Computed values

* reactant complex of the gas-phase reaction Ru(chd)(CO)2 + SiH3OH → RuH(OSiH3)(chd)(CO)2, singlet; second reactant: a molecular model of a lone silanol, in its smallest model; surface modeled: silica; chd: 1,3-cyclohexadiene: r²SCAN-D4//ωB97X-D3(BJ) (remark: not checked against measurements) relative enthalpy at 298 K (vs. separated reactants) -111.2 kJ mol⁻¹
* gas-phase oxidative addition RhCp + CH3OH → RhH(CH3O)Cp: PBE0-D3(BJ)//ωB97X-D3(BJ) (remark: the same calculation in ωB97M-V missed its lab check on transition metals' reaction enthalpies) H(products) − H(reactants) at 298 K -108.0 kJ mol⁻¹
* amorphous indium gallium zinc oxide with an atomic ratio of In:Ga:Zn = 1:3:2, In atom (bonded to 5 O; 2.97 Å from the defect) at an O vacancy (charge +2; the missing O was bonded to 2 In and 1 Ga; nearest metals Ga at 2.0 Å, Ga at 2.4 Å, In at 2.4 Å, In at 3.0 Å and Ga at 3.0 Å): HSE06 on r²SCAN geometries (remark: such values missed their lab check, which had only other elements; a learned potential made the glass; includes a lasting rearrangement of the glass) ¹¹⁵In nuclear quadrupole coupling constant (C_Q) -199 MHz
* amorphous Al2O3 with 7.2 OH/nm², reaction O-[C10H23Si]* + MoCl5 → O-MoCl4* + [C10H23Si]Cl at a full inhibitor layer of (dimethylamino)dimethyl(octyl)silane (bound by SiMe2(nOct)(NMe2) + H* → SiC10H23* + C2H7N; 2.7 per nm²), less one molecule per cell,, 1.11 nm² supercell, gas pressure 10 Pa: transition-state theory on r²SCAN+rVV10 (remark: not checked against measurements; an unconfirmed saddle; energies may be too low, as the slab itself rearranged; one patch of a glass that a learned potential made; the slab has a lower form; with estimated vibrations) log10 of the frequency factor for reaction of the adsorbed molecule in s⁻¹ at 400 °C 11.3, log10 of the forward rate constant from the adsorbed state (s⁻¹) at 400 °C 3.7
* an O vacancy in amorphous In-Ga oxide (In:Ga = 2:1), 180-atom sample no. 1: r²SCAN + transition-state theory (remark: a learned potential made the glass; not checked against measurements) Arrhenius E_a of defect diffusivity D, charge +2, 100–400 °C 1.18 eV, log10 of the diffusion pre-exponential factor D_0 in cm²/s, charge state +2, 100 to 400 °C -0.6
* one Cr atom on free-standing pristine monolayer 1T-SnS2: r²SCAN+rVV10 (remark: this method missed its lab check) E_b at the lowest-energy site, relative to the free atom (positive = bound) 3.20 eV, transition-state energy for penetration relative to the free atom -0.43 eV, energy change on moving one Cr atom from the bulk to its most stable site 0.55 eV, E_TS for penetration vs. bulk Cr 3.32 eV
* gas-phase dissociative electron attachment e⁻ + TeMe → Te + CH3⁻: B2GP-PLYP-D3(BJ)//ωB97X-D3(BJ) (remark: not checked against measurements) thermodynamic energy threshold E_thr at 0 K 2.24 eV
* the aqueous half-reaction [RuF5(H2O)]⁻ + e⁻ ⇌ [RuF5(H2O)]²⁻: ωB97M-V/SMD//B3LYP-D4 with 12 explicit outer waters (remark: the method's mean absolute error on like measurements is 0.19 V) E° vs SHE 0.83 V
* aqueous conversion of [Cu(C7H6N2)(H2O)2]⁺ (distorted T-shaped, singlet, ligand bound by 1 ring N, protonated at ring N) to [Cu(C7H6N2)(H2O)]⁺ (linear, singlet, ligand bound by 1 ring N, protonated at ring N), balanced by liquid water; ligand, in any protonation state: benzimidazole: ωB97M-V/SMD//B3LYP-D4 with no outer waters (remark: not checked against measurements) standard ΔG at 25 °C -2.5 kJ mol⁻¹
* amorphous indium gallium zinc oxide with an atomic ratio of In:Ga:Zn = 2:1:1, Zn atom (bonded to 4 O; 2.56 Å from the defect) at interstitial H (charge +1; as a hydroxyl; nearest metals Zn at 2.6 Å, In at 2.6 Å, In at 2.6 Å, Zn at 3.0 Å and Ga at 3.0 Å): r2SCAN (remark: not checked against measurements; a learned potential made the glass; without the cell's charged background, about 0.2 eV higher per unit of positive charge; with the core hole its sign may differ) initial-state chemical shift of the Zn 1s binding energy from its mean in the defect-free film 0.52 eV, initial-state chemical shift of the Zn 1s XPS binding energy from the same atom's defect-free value 0.34 eV
* extra Cd atom in OSG (SiCOH) in which one quarter of the bridges are CH2, E_F at midgap: PBEsol on r²SCAN geometries (remark: not checked against measurements; the glass is a bond-switching model; no lower charge was tried) thermodynamically stable charge state 0.00 e
* AlBr3 on Al-terminated gamma-TiAl(110): RPBE//rev-vdW-DF2 (remark: the same calculation in rev-vdW-DF2 missed its lab check on binding energies) harmonic ΔG_ads at 200 °C, 10 Pa 0.05 eV, harmonic ΔG_ads at 300 °C, 10 Pa 0.31 eV, harmonic ΔG_ads at 400 °C, 10 Pa 0.56 eV
* wurtzite GaN co-doped with Zn (8.33% of cation sites) and Si (8.33% of cation sites), zero pressure, one Ga40Zn4Si4N48 SQS: r²SCAN+rVV10 average Born effective charge of N perpendicular to the c axis -2.63 e, mean transverse (Born) effective charge Z*_T of N for displacement and polarization along c -2.76 e
* one Ir atom on suspended single-layer 1H-MoTe2 with two vertically aligned Te vacancies, one per face: r²SCAN+rVV10 (remark: this method missed its lab check) E_b at the lowest-energy site, relative to the free atom (positive = bound) 6.90 eV, transition-state energy for penetration relative to the free atom -6.71 eV, energy change on moving one Ir atom from the bulk to its most stable site 0.68 eV, E_TS for penetration vs. bulk Ir 0.87 eV, most favourable site energy, adatom on the perfect sheet taken as zero -3.46 eV, energy relative to an adatom on the pristine sheet at the transition state for passing through -3.27 eV
* Σ19 (331) twin boundary in B20 CoSi: r2SCAN (remark: r2SCAN probably overstates its magnetism; the boundary was relaxed in a higher electronic state) largest cavity radius, center to nearest nucleus 1.98 Å
* β-Si3N4, Al_Si–O_i pair, ground-state structure at each charge state q: DD-r²SCAN (remark: not checked against measurements) lowest principal value of the force dipole tensor at defect charge q = -1, Fermi level at the top of the valence band (positive when it dilates the crystal) 5.4 eV, elastic dipole tensor, middle principal component, q = -1, E_F at VBM, positive if the defect expands the lattice 12.8 eV, largest principal elastic dipole component, q = -1, Fermi level referenced to and set at the VBM (positive sign for lattice dilation) 15.0 eV